{"compound": "tetragonal Ba₃SrCu₂O₄Se₂", "space_group": "I4mm", "method": "r²SCAN+rVV10", "heat of formation [eV per atom]": -2.08}
{"compound": "tetragonal MgAg₂GeO₄", "space_group": "I-4", "method": "LDA", "heat of formation [eV per atom]": -1.47}
{"compound": "In2GaAl2P5", "space_group": "I-4m2", "method": "AM05", "remark": "doubtful: it includes the strain energy of another functional's geometry", "heat of formation [eV per atom]": -0.36}
{"compound": "TaMoAu2", "space_group": "Pmmm", "method": "r2SCAN", "heat of formation [eV per atom]": 0.12}
{"compound": "rhombohedral Ga₃AlP₃Sb", "space_group": "R3m", "method": "r2SCAN", "heat of formation [eV per atom]": -0.40}
{"compound": "MgZr2In", "space_group": "Fm-3m", "method": "LDA", "heat of formation [eV per atom]": -0.13}
{"compound": "hexagonal NaGeSb", "space_group": "P6₃mc", "method": "HSE06", "heat of formation [eV per atom]": -0.22}
{"compound": "V6Mo3Al2Zn", "space_group": "Immm", "method": "r²SCAN+SOC", "heat of formation [eV per atom]": -0.12}
{"compound": "rhombohedral GeIn₂Te₄", "space_group": "R-3m", "method": "rVV10", "heat of formation [eV per atom]": -0.19}
{"compound": "rhombohedral Mg₄SiGe", "space_group": "R-3m", "method": "HSE06", "remark": "doubtful: it includes the strain energy of another functional's geometry", "heat of formation [eV per atom]": -0.25}
{"compound": "rhombohedral Ga₂Al₃", "space_group": "R-3m", "method": "PBEsol", "heat of formation [eV per atom]": 0.02}
{"compound": "TiPt3", "space_group": "I4/mmm", "method": "r²SCAN+rVV10", "heat of formation [eV per atom]": -0.88}
{"compound": "trigonal Ti₂PtAl₃", "space_group": "P3m1", "method": "r²SCAN+SOC", "heat of formation [eV per atom]": -0.34}
{"compound": "Zr2SSe2Te", "space_group": "P3m1", "method": "rVV10", "heat of formation [eV per atom]": -1.29}
{"compound": "Sc4YN5", "space_group": "Immm", "method": "PET-OMAD-S (machine-learned potential)", "heat of formation [eV per atom]": -2.02}
{"compound": "ZrSiC2", "space_group": "P63mc", "method": "r²SCAN+rVV10", "remark": "doubtful: it includes the strain energy of another functional's geometry", "heat of formation [eV per atom]": -0.13}
{"compound": "monoclinic Au₃In₂GaO₆", "space_group": "C2/m", "method": "PBEsol", "heat of formation [eV per atom]": -1.06}
{"compound": "tetragonal LaSc₂Ga₃", "space_group": "P4/mmm", "method": "HSE06", "heat of formation [eV per atom]": -0.63}
{"compound": "trigonal NiAuAgIn₂", "space_group": "P3m1", "method": "HSE06", "heat of formation [eV per atom]": -0.07}
{"compound": "triclinic CaAgGaSe₂S", "space_group": "P1", "method": "LDA", "remark": "doubtful: it includes the strain energy of another functional's geometry", "heat of formation [eV per atom]": -0.93}
{"compound": "hexagonal SrPtAs", "space_group": "P-6m2", "method": "OFR2", "remark": "doubtful: it includes the strain energy of another functional's geometry", "heat of formation [eV per atom]": -1.07}
{"compound": "rhombohedral Pb₂Zn₂SSe₃", "space_group": "R3m", "method": "LDA", "heat of formation [eV per atom]": -0.47}
{"compound": "rhombohedral La₄Hg₃Ga", "space_group": "R-3m", "method": "HSE06", "heat of formation [eV per atom]": -0.59}
{"compound": "monoclinic KY₂NbO₆", "space_group": "C2/m", "method": "r2SCAN", "heat of formation [eV per atom]": -3.32}
{"compound": "monoclinic Ba₃SiSe₃SO", "space_group": "Cm", "method": "WC", "remark": "doubtful: it includes the strain energy of another functional's geometry", "heat of formation [eV per atom]": -1.84}
{"compound": "trigonal Sr₃S₂Se", "space_group": "P-3m1", "method": "PBEsol", "heat of formation [eV per atom]": -2.16}
{"compound": "monoclinic Sr₅CaAg₄In₂", "space_group": "C2/m", "method": "r²SCAN+SOC", "remark": "doubtful: it includes the strain energy of another functional's geometry", "heat of formation [eV per atom]": -0.34}
{"compound": "rhombohedral InAl₆P₇", "space_group": "R3m", "method": "optB88-vdW", "remark": "doubtful: it includes the strain energy of another functional's geometry", "heat of formation [eV per atom]": -0.66}
{"compound": "tetragonal BaMnGa₂Ge", "space_group": "P4/mmm", "method": "MACE-MPA-0 (machine-learned potential)", "heat of formation [eV per atom]": -0.30}
{"compound": "hexagonal TaSnSe₂", "space_group": "P-6m2", "method": "MACE-MPA-0 (machine-learned potential)", "heat of formation [eV per atom]": -0.62}
{"compound": "V2Fe3Al", "space_group": "P4/mmm", "method": "PET-OMat-S (machine-learned potential)", "heat of formation [eV per atom]": -0.29}
{"compound": "orthorhombic CsAuPbTe₂", "space_group": "Cmme", "method": "SevenNet-0 (machine-learned potential)", "heat of formation [eV per atom]": -0.60}